{"compound": "La3Mg2Zn9", "space_group": "Immm", "method": "DFT (r2SCAN)", "electronic density of states at the Fermi level N(EF) [per eV per atom]": 0.60}
{"compound": "SrCu2", "space_group": "I41/amd, #141", "method": "DFT (r2SCAN)", "electronic density of states at the Fermi level N(EF) [per eV per atom]": 0.41}
{"compound": "MoCrP", "space_group": "P-62m, #189", "method": "DFT (r2SCAN)", "electronic density of states at the Fermi level N(EF) [per eV per atom]": 0.66}
{"compound": "Sc6CO5", "space_group": "C2/m, #12", "method": "DFT (r2SCAN)", "electronic density of states at the Fermi level N(EF) [per eV per atom]": 0.30}
{"compound": "CaCoSi3", "space_group": "Cmmm", "method": "DFT (r2SCAN)", "electronic density of states at the Fermi level N(EF) [per eV per atom]": 0.50}
{"compound": "LaAu6Ga4", "space_group": "P-6m2, #187", "method": "DFT (r2SCAN)", "electronic density of states at the Fermi level N(EF) [per eV per atom]": 0.35}
{"compound": "Ti8GaGe2", "space_group": "C2/m, #12", "method": "DFT (r2SCAN)", "electronic density of states at the Fermi level N(EF) [per eV per atom]": 0.54}
{"compound": "Ba3Mg2Au4", "space_group": "C2/m, #12", "method": "DFT (r2SCAN)", "electronic density of states at the Fermi level N(EF) [per eV per atom]": 0.68}